DFT results

| Crystal | Case | Functional | Remark | Energy of the transition state less that on the clean surface, both relative to the gas [eV] |
|---|---|---|---|---|
| the reaction Rh(EtCp)(cod)* → Rh(cyclo[CCH2CH2CHCHCH2CH2CH])(EtCp)* + H* on Rh(211) precovered with 7.9 NH per nm² | 1.78 nm² cell, cod: 1,5-cyclooctadiene | r2SCAN+rVV10//rev-vdW-DF2 | the same calculation in rev-vdW-DF2 missed its lab check on clean surfaces' barriers; the slab's lower magnetic state isn't used; it binds differently on the clean surface | 2.77 |
| CH<sub>3</sub>CH(CH<sub>3</sub>)OH* → CH<sub>3</sub>CH(CH<sub>3</sub>)O* + H* step on ruthenium(0001) carrying 3.1 preadsorbed N,N'-dimethylacetamidinate (Me-amd) ligands per nm² | 1.59 nm² cell, Me-amd: N,N'-dimethylacetamidinate | r2SCAN+rVV10//rev-vdW-DF2 | the same calculation in rev-vdW-DF2 missed its lab check on clean surfaces' barriers; it binds differently on the clean surface; the clean surface's cell may differ in width | 0.48 |
| formation of CHOH* and O* from HCOOH* on the Mo(321) slab with Cp preadsorbed at a surface density of 2.4 nm⁻² | periodic surface cell of 1.67 square nanometres | rev-vdW-DF2 | this method missed its lab check on clean surfaces' barriers; the layer has a lower arrangement that the search missed; the clean surface's cell may differ in width | -0.06 |